First-principles data

Q: What does GAM give for CsRbIrCl4Br2 [I-4m2] (+3.6% biaxial strain in the (001) plane)?
A: The spin polarisation of the electronic states near the Fermi level is -90.67 %, the largest atomic spin magnetic moment is 0.596 μB, the strain energy is 2.606 meV/atom and the average in-plane stress (σxx + σyy)/2 (tensile > 0) is 0.476 GPa.

Task: estimate the GFN1-xTB (tight binding) result for RhPt8 [I4/mmm] (-0.75% uniaxial strain along [001]).
Answer: strain energy 0.051 meV/atom and uniaxial stress σ (positive in tension) -0.196 GPa

Q: What does Hartree-Fock give for Sc4P3Bi [Pm-3m]?
A: The theoretical Eg is 4.4 eV.

Task: estimate the PET-OMat-S (machine-learned potential) result for LaAu2 [Cmmm].
Answer: enthalpy of formation -0.8 eV atom⁻¹